First-principles data

## HgAg2SiSe2S2 (No. 5), (100) facet
the study of adsorption in HSE06+D4 (starting from r²SCAN's structures) results
remark: at this coverage
ΔE_H* (HSE06+D4): 1.11 eV

## InCsSb (No. 12)
r²SCAN+rVV10 results
ρ: 5.03 g/cm3
ΔE vs. competing phases: 30 meV per atom
cohesive energy: 2.59 eV atom⁻¹

## LaKTeSe (No. 160), (10-17) facet
r²SCAN+rVV10 results
surface energy σ: 0.47 J/m2

## In7GaGe7O28C (No. 1), (10-1) facet
DFT-r2SCAN results
surface energy σ: 1.09 J/m2

## Sn5Zn3Ge2P6 (No. 217)
DFT-r2SCAN results
modulus of elasticity in shear: 41 GPa
Young's modulus: 103 GPa

## CuGaTeSe (I212121)
r²SCAN+rVV10 results
magnetization M: 0.00 μB/atom

## VBa2RbO5 (No. 140), (100) facet
DFT-r2SCAN results
ionization potential (IP): 3.39 eV

## cubic pyrochlore scandium pyrogermanate, gap: HSE06, wavelength: 589, thickness: 500
r²SCAN with independent particles and HSE06's gap, where absorption reaches 1 per μm results
remark: by direct transitions alone, 0.11 eV above the indirect gap
absorption onset (α = 1 μm⁻¹): 5.71 eV